Computed values

At the HISS level, the (1 0 0) face of GaGe2Na5 (P21/m) (film thickness 11.1 Å) shows an ionization potential (IP) of 2.60 eV.
According to r2SCAN+rVV10, the (11-20) face of AgAlCo2 (P-6m2) (film thickness 5.3 Å) (remark: doubtful: it includes the strain energy of another functional's geometry) has a surface energy of 1.72 J/m^2.
At the optB86b-vdW level, the (001) surface of Ba2AgO4 (I4/mmm) (12.9 Å film) (remark: doubtful: it includes the strain energy of another functional's geometry) shows a surface energy of 0.63 J/m^2.
According to mBEEF, the (010) surface of Ge3SiC4 (Cm) (6.5 Å film) (remark: doubtful: it includes the strain energy of another functional's geometry) has a surface energy of 0.94 J/m^2.
At the HSE level, a (100) film of Ag2Au8Sc (roughly 14 angstroms thick, using the ordered phase's crystallographic axes, outermost silver atoms replaced by lithium) (remark: doubtful) shows a D(E) averaged from about 0.2 eV below to about 0.2 eV above E_F of 0.204 states/eV per atom.
According to GGA-PBEsol, the (0 1 0) face of Al6Fe5Ni (Cmmm) (film thickness 6.0 Å) has a work function of 4.78 eV.
At the r2SCAN+SOC level, the (10-10) face of Cu5Rh (R32) (film thickness 3.8 Å) shows a work function of 4.59 eV.
According to GGA-PBEsol, Co on the Ru site in PRu2SiSr (I4mm) (1 of 10 replaced) has a substitutional energy of 0.25 eV.
According to LDA, Ta on the Cu site (site 1 of 2) in famatinite Cu3S4Sb (I-42m) (1 of 12 replaced) (remark: doubtful: it includes the strain energy of another functional's geometry) has a substitutional energy of -1.00 eV.
At the vdW-DF3-opt1 level, CrIr (P4/mmm) shows a volume per atom of 12.9 A^3/atom.
According to HSE, neutral antisite Au on the Mg sublattice in Au3Mg2Y3Zn (Cm) (simulation box of 27 atoms) has a D(E) averaged from about 0.4 eV below to about 0.4 eV above E_F of 0.601 states/eV per atom.
At the GGA-PBEsol level, the (1 1 0) face of AuBa3 (Cmcm) (film thickness 12.6 Å) shows a surface energy of 0.48 J/m^2.